First-principles data

[r2SCAN with HSE06 band edges] BaP₁₀ (Cmc2₁, no. 36), C_P, site 4a at 0 0.45 0.94, in the growth that favours it most: formation energy for EF in the middle of the band gap = 1.86 eV
[r2SCAN with HSE06 band edges] CaY₂S₄ (Pnma, no. 62), Tb_Ca, in the growth that favours it most (remark: further charges may be stable): formation energy for EF in the middle of the band gap = -1.21 eV
[r2SCAN with HSE06 band edges] ordered Ge₀.₃₁₂₅Si₀.₆₈₇₅ (Cm, no. 8), Al_Ge, site 2a at 0.87 0 0.06, in the growth that favours it most: formation energy for EF in the middle of the band gap = 0.39 eV
[r2SCAN with HSE06 band edges] sillimanite (Al₂SiO₅) (Pnma, no. 62), Alᵢ, in the growth that favours it most (remark: further charges may be stable): formation energy for EF in the middle of the band gap = 3.68 eV
[r2SCAN+rVV10 with HSE06 band edges] ScInTe₃ (Cmc2₁, no. 36), In_Te, site 4a at 0 0.06 0.75, in the growth that favours it most (remark: further charges may be stable): formation energy for EF in the middle of the band gap = 2.17 eV
[r2SCAN with HSE06 band edges] Cu₂InAlS₄ (I4̄, no. 82), Mg_In, in the growth that favours it most: formation energy for EF in the middle of the band gap = 0.07 eV
[r2SCAN+rVV10 with HSE06 band edges] zinc-blende MgSe, Seᵢ, in the growth that favours it most: formation energy for EF in the middle of the band gap = 1.54 eV
[r2SCAN+rVV10 with HSE06 band edges] AgMg₂AlSe₄ (I4̄2m, no. 121), Ag_Mg, in the growth that favours it most: formation energy for EF in the middle of the band gap = 0.27 eV
[r2SCAN+rVV10 with HSE06 band edges] ordered W₀.₅Mo₀.₅S₂ (P3̄m1, no. 164), Fe_W, in the growth that favours it most (remark: further charges may be stable): formation energy for EF in the middle of the band gap = 2.21 eV
[r2SCAN with HSE06 band edges] Sr₂CaMoO₆ (P2₁/c, no. 14), V_O, site 4e at 0.36 0.23 0.05, in the growth that favours it most (remark: further charges may be stable): formation energy for EF in the middle of the band gap = -1.55 eV
[r2SCAN with HSE06 band edges] NaW2O5(AsO4) (P212121), O vacancy, site 4a at 0.1 0.75 0.2, in the growth that favours it most (remark: further charges may be stable): formation energy for EF in the middle of the band gap = -0.36 eV
[r2SCAN with HSE06 band edges] SrGeO₃ (P1̄, no. 2), N_O, site 2i at 0.31 0.63 0.67, in the growth that favours it most: formation energy for EF in the middle of the band gap = 2.43 eV